DFT results

At the PBEsol level, cubic TeTi₃ [Pm3̄n] shows a density of states within about 0.4 eV of the Fermi level of 1.348 states/eV per atom.
According to LDA, TiTe2 [P63mc] has a density of states within about 0.4 eV of the Fermi level of 0.502 states/eV per atom.
According to r2SCAN, Cd on the Cu site (site 4 of 5) in orthorhombic AgCu₈Pt₃ [Pmmm] (1 in 32) has a density of states within about 0.4 eV of the Fermi level of 0.386 states/eV per atom.
According to r2SCAN+SOC, Au substituting for Cu in Ni4Cu4Zn [I4/mmm] (1 in 12) has a density of states within about 0.4 eV of the Fermi level of 0.952 states/eV per atom.
At the PBEsol level, Mn on the Fe site (site 6 of 6) in tetragonal Co₄Fe₆NiPd [P4mm] (8.33% Mn) shows a density of states within about 0.4 eV of the Fermi level of 0.916 states/eV per atom, a spin polarisation near the Fermi level of -57.14 %, a net spin moment of the cell of 48.99 μB and a largest spin moment on one atom of 2.969 μB.
According to PBEsol, Rh on the Si site in hexagonal Nb₅Si₃ (1 in 12) has a density of states within about 0.4 eV of the Fermi level of 0.703 states/eV per atom.
According to HSE06, a neutral C vacancy in trigonal AsCNTi₃ [P3̄m1] (48-atom cell) has a density of states within about 0.4 eV of the Fermi level of 0.313 states/eV per atom.
At the r2SCAN level, S substituting for Se (site 5 of 5) in Zr4SnSe5Te5 [P3m1] (1 in 20) shows a density of states within about 0.4 eV of the Fermi level of 0.200 states/eV per atom.